DFT results

formula & case & functional & remark & Arrhenius activation energy of molecular desorption at 250 °C [eV] & base-10 logarithm of the Arrhenius A factor for non-dissociative desorption in s⁻¹ at 250 °C & base-10 logarithm of the rate constant for desorption of the intact molecule in s⁻¹ at 150 °C & base-10 logarithm of the rate constant for desorption of the intact molecule in s⁻¹ at 250 °C & base-10 logarithm of the rate constant for desorption of the intact molecule in s⁻¹ at 350 °C & base-10 logarithm of the rate constant for desorption of the intact molecule in s⁻¹ at 450 °C \\
\hline
a-Si$_3$N$_4$ slab terminated by NH$_2$ (4.3 nm⁻²) and NH (4.3 nm⁻²) & imidazole adsorbed, A = 1.16 nm² per cell & transition-state theory on r2SCAN+rVV10 & not checked against measurements; one patch of a glass that a learned potential made; the slab has a lower form & 0.85 & 17.1 & 7.0 & 9.0 & 10.3 & 11.2 \\